DFT results

zinc-blende GaP in F-43m, hydrogen interstitial (H_i), q = -1, C3v | RPBE at r2SCAN's lattice | H–Ga bond length at the defect (64-site supercell, single k-point) 1.738 Å
β-Ga2O3 in C2/m, F on O's site next to interstitial H, charge 0, at a 3-fold site of O, C1 symmetry | r²SCAN | minimum H-Ga bond distance at the defect site 1.609 Å | minimum F-Ga bond distance at the defect site 1.948 Å | net spin magnetic moment 0 μB
CuAu-I ordered InGaAs2 in P-4m2, vacancy–hydrogen defect pair (V_As–H_i), In/Ga ordered on alternating (001) planes (real alloy mostly random), charge state 0, Cs symmetry | RPBE at r2SCAN's lattice (remark: the structure may be metastable in r2SCAN) | H–Ga bond length at the defect (64-site supercell, single k-point) 1.587 Å